Compound  Symmetry  Case  Theory  ΔHf [eV atom⁻¹]
tetragonal TiCuNiAl  P4mm  -  WC  -0.38
WGeSi  I4mm  -  SevenNet-l3i5 (machine-learned potential)  -0.15
Zr2TaTiSi4  Pm  1 + 1 superlattice  GGA-PBEsol  -0.84
orthorhombic ordered Cd0.5Hg0.5S  Pmn2_1  -  PW91  -0.52